| formula | case | functional | remark | distance between Li and its nearest neighbor F in the +1 charge state [Å] | displacement of Li from the lattice site in charge state +1 [Å] | distance between Li and its nearest neighbor O in the 0 charge state [Å] | displacement of Li from the lattice site in charge state 0 [Å] |
|---|---|---|---|---|---|---|---|
| trigonal yttrium oxyfluoride | Li atom occupying an Y lattice site | hybrid DFT (HSE06) | this charge state isn't settled | 1.96 | 0.80 | 1.95 | 0.47 |